DFT results

PdZrO4 (P2/c) / DFT (r2SCAN) / magnetization M: 0.00 μB per atom
Rb2HI (R-3m) / r²SCAN+rVV10 / theoretical density: 3.33 g cm⁻³ / energy relative to competing phases: 45 meV per atom / cohesive energy: 2.31 eV/atom